DFT results

According to DFT-r2SCAN, Pm3Os2O10 [C2/m] has a volume of 12.5 Å³/atom.

At the DFT-r2SCAN level, YbMn₂As₂ [No. 164] shows a states at the Fermi level of 0.16 per eV per atom.

According to DFT-r2SCAN, WFe₂P₁₂ [No. 60] has an elastic constant (C44) of 118 GPa, an elastic constant (C55) of 133 GPa and an elastic constant (C66) of 137 GPa.

At the r2SCAN+rVV10 level, K₂Cu₅Te₅ [No. 63] shows an electrons per atom (filled shells, Te 5p) of 4.7 and a band centre from the Fermi level (filled shells, Te 5p) of -3.14 eV.

At the r2SCAN+rVV10 level, C14H14Cu2I2N4 [C2/c] shows a nearest neighbours (C–H) of 1.08 Å, a nearest neighbours (C–N) of 1.28 Å, a nearest neighbours (C–C) of 1.38 Å, a nearest neighbours (Cu–N) of 2.03 Å and a nearest neighbours (Cu–I) of 2.59 Å.

At the DFT-r2SCAN level, Ti₂Mo₂Rh [No. 139] shows a mean interband ε2 from 800 to 2500 nm of 50.

According to DFT-r2SCAN, Pt₂PdSn [No. 123] has a formation energy of -0.45 eV/atom.

According to DFT-r2SCAN, MnRhSi [No. 46] has a net magnetic moment of 1.31 μB/atom.

At the DFT-r2SCAN level, Y5ZnS4 [I4/m] shows an elastic constant (C16) of 21.8 GPa.

According to r2SCAN+rVV10, C16H28Cu4I4N4O2S2 [P-1] has a mean Bader charge (N) of -1.33 e, a mean Bader charge (H) of 0.07 e, a mean Bader charge (Cu) of 0.46 e, a mean Bader charge (C) of 0.37 e, a mean Bader charge (O) of -1.25 e and a mean Bader charge (S) of -0.04 e.

According to r2SCAN+rVV10, Sn₃SbAs₂ [No. 42] (remark: metallic, and in good metals electrons carry most of the heat) has a bulk over shear modulus of 1.91, a longitudinal sound speed of 3.79 km/s, a transverse sound speed of 2.11 km/s, a mean sound speed of 2.35 km/s, a Debye temperature of 235 K and a minimum lattice thermal conductivity of 0.50 W/(m K).

According to DFT-r2SCAN, Sr₃WN₃ [No. 176] has a mean Bader basin volume (Sr) of 20.2 Å³, a mean Bader basin volume (W) of 22.0 Å³ and a mean Bader basin volume (N) of 18.8 Å³.

At the DFT-HSE06 level, Li₃YS₃ [No. 148] shows a calculated band gap of 3.98 eV.

According to DFT-r2SCAN, Nb₅ZnSb₂ [No. 140] has a states at the Fermi level per eV per atom of its element (Nb 4d) of 0.82, a states at the Fermi level per eV per atom of its element (Zn 3d) of 0.025, a states at the Fermi level per eV per atom of its element (Sb 5s) of 0.014 and a states at the Fermi level per eV per atom of its element (Sb 5p) of 0.13.

At the DFT-r2SCAN level, Zr₂Zn₂InGa [No. 187] shows a plasma frequency of 3.26 eV, a rms Fermi velocity of 4.54 ×10⁵ m/s, a resistivity times mean free path of 22.3 ×10⁻¹⁶ Ω m², a lowest plasma frequency of 2.41 eV, a highest plasma frequency of 4.51 eV and a resistivity times mean free path along best axis of 12.6 ×10⁻¹⁶ Ω m².

At the r2SCAN+U shifted to the HSE06 gap level, TlZnMoF₆ [No. 74] shows a refractive index at 589 nm (along a) of 1.68, a refractive index at 589 nm (along b) of 1.68 and a refractive index at 589 nm (along c) of 1.66.

At the r2SCAN+U level, Ba₂FeReO₆ [No. 139] shows a field gradient Vzz (Re) of -1.24 ×10²¹ V/m², a field gradient's asymmetry (Re) of 0.00, a quadrupole coupling size (Re) of 58.1 MHz and a highest NQR line (Re) of 17.4 MHz.

At the DFT-r2SCAN level, Sr₁₀TiRu₄O₂₀ [No. 139] shows a field gradient Vzz (Ti) of -0.40 ×10²¹ V/m², a field gradient's asymmetry (Ti) of 0.00, a quadrupole coupling size (Ti) of 2.39 MHz and a highest NQR line (Ti) of 0.513 MHz.

At the DFT-r2SCAN level, SrAu₂Sn₂ [No. 12] shows a mean Bader charge (Sr) of 1.45 e, a mean Bader charge (Au) of -0.89 e and a mean Bader charge (Sn) of 0.16 e.

According to DFT-r2SCAN, BiIrS [No. 14] has a mean Bader basin volume (Bi) of 23.1 Å³, a mean Bader basin volume (Ir) of 19.5 Å³ and a mean Bader basin volume (S) of 18.9 Å³.

According to DFT-r2SCAN, BaBiO(AsO₄) [No. 12] has a nearest neighbours (As–O) of 1.67 Å, a nearest neighbours (Bi–O) of 2.13 Å and a nearest neighbours (Ba–O) of 2.65 Å.

At the DFT-r2SCAN level, YZrFe₄Si₄ [No. 123] shows a shear modulus of 73.7 GPa, a Young's modulus of 188 GPa, a Poisson ratio of 0.28, a density of 5.74 g/cm³, a hydrostatic bulk modulus of 141 GPa and a universal anisotropy index of 1.2.

According to DFT-r2SCAN, MnCu₄Zn [No. 123] has a quadrupole coupling size (Zn) of 2.74 MHz and a highest NQR line (Zn) of 0.821 MHz.

At the DFT-r2SCAN level, LaScNi₂P₂ [No. 164] shows a field gradient Vzz (La) of -7.26 ×10²¹ V/m², a field gradient's asymmetry (La) of 0.00, a quadrupole coupling size (La) of 36.1 MHz, a highest NQR line (La) of 7.74 MHz, a field gradient Vzz (Sc) of -0.37 ×10²¹ V/m² and a field gradient's asymmetry (Sc) of 0.00.